{"formula": "rhombohedral LaAlO3", "sg": "R-3c", "case": "vacancy of Al, charge -3, atom: O with 1 Al at 1.81 Å and 4 La at 2.39 to 2.73 Å, 2.1 Å from the defect", "xc": "HSE06 ΔSCF on r²SCAN geometries", "remark": "such values missed their lab check", "ΔEB(O 1s) relative to the perfect crystal [eV]": -1.21}
{"formula": "the reaction MoI3* → MoI2* + I* on Mo(321)", "xc": "r²SCAN+rVV10//rev-vdW-DF2", "remark": "the same calculation in rev-vdW-DF2 missed its lab check; a bond is so stretched that an adsorbate may be little more than its pieces", "Ea from the adsorbed reactant [eV]": 0.06}
{"formula": "an O vacancy near the interface of amorphous SiO2 on amorphous InGaZnO4", "case": "4.2 Å into the amorphous InGaZnO4 from interface 1, at a site bonded to 1 Ga + 2 In", "xc": "HISS", "remark": "one site in one model; the glass itself may hold the carrier; a nearby site is lower; a lower state of another sort isn't counted; not converged with the cell's size; a lower structure may be missing; the same calculation in HSE06 missed its lab check", "+2/0 trap level above the valence band edge of amorphous InGaZnO4 [eV]": 2.95}
{"formula": "h-BN-like Al0.67Sc0.33N with 8.33% Ga substitution on the cation sublattice, layers constrained to be planar", "case": "clamped to the wurtzite phase's (0001) plane at +1% biaxial strain, one quasi-random Al28Sc16Ga4N48 cell", "xc": "DFT (LDA)", "remark": "not checked against measurements", "energy relative to the wurtzite film [meV per formula unit]": 138.9}
{"formula": "outward diffusion of H at the Cu(100) surface", "case": "1.7 H atoms/nm², from its most stable site up to 2.15 Å deep to that on the surface", "xc": "RPBE on rescaled rev-vdW-DF2 geometries", "ZPE-uncorrected overall barrier [eV]": 0.30}
{"formula": "the gas-phase dissociative ionization e⁻ + Ru(CO)3(tBu-dad) → Ru(CO)2(tBu-dad) + CO⁺ + 2 e⁻", "case": "tBu-dad: 1,4-di-tert-butyl-1,4-diazabutadiene", "xc": "B2GP-PLYP-D3(BJ)//ωB97X-D3(BJ)", "remark": "not checked against measurements; spin-contaminated; a ground state's spin is unsure", "thermodynamic threshold energy at 0 K [eV]": 15.58}
{"formula": "the reaction Co(Me-amd)* → Co(CH3NC(CH3)NCH2)* + H* on Co/Si-terminated CoSi(100)", "case": "Me-amd: N,N'-dimethylacetamidinate", "xc": "harmonic transition-state theory on rev-vdW-DF2", "remark": "this method missed its lab check on barriers; the barrier may be too low, as DFT didn't follow the whole path", "log10 of the forward rate coefficient in s⁻¹ at 200 °C": 9.3, "log10 of the forward rate coefficient in s⁻¹ at 300 °C": 10.1, "log10 of the forward rate coefficient in s⁻¹ at 400 °C": 10.7}
{"formula": "near-interface oxygen vacancy at Al2O3/4H-SiC(0001)", "case": "4.3 Å into the amorphous Al2O3 from interface 2, the C face, (000-1), of 4H-SiC against Al2O3, at a site bonded to 3 Al", "xc": "TASK", "remark": "one site in one model; shallow levels aren't counted; a lower structure may be missing", "favoured charge state with the Fermi energy at the 4H-SiC VBM [e]": 2, "stable defect charge in the n-type limit (EF = E_CBM) of 4H-SiC [e]": 0.00}